Calculated properties

r2SCAN+rVV10 gives a surface Ru atom (bonded to H and 9 Ru, and to Al of the adsorbate; 0.1 Å above the adsorbate-free surface's top heavy atom) beside intact adsorbed AlHMe2 on uncovered (0001) face of ruthenium (coverage 0.99 per nm²) (remark: at best metastable, as a reacted form is lower) a Ru–H bond length of 1.71 Å, a minimum Ru–Ru bond length of 2.61 Å, a max. Ru-Ru bond distance of 2.86 Å and a ruthenium–aluminum bond distance to the adsorbate of 2.47 Å.

r2SCAN+rVV10 gives a surface Ru atom (bonded to H, 6 Al and 4 Ru, and to Si of the adsorbate; 0.1 Å above the adsorbate-free surface's top heavy atom; one of 2 alike) beside reacted SiH2(NMe2)2 (split into C4H12N2Si (on Al and Ru) and 2 × H (on Ru)) on RuAl(110) (clean surface) (coverage 1.00 per nm²) (remark: other products may be lower) a Ru–H bond length of 1.76 Å, a min. Ru-Al bond distance of 2.56 Å, a longest Ru–Al bond length of 2.66 Å, a minimum Ru–Ru bond length of 2.89 Å, a max. Ru-Ru bond distance of 3.02 Å and a ruthenium–silicon bond distance to the adsorbate of 2.35 Å.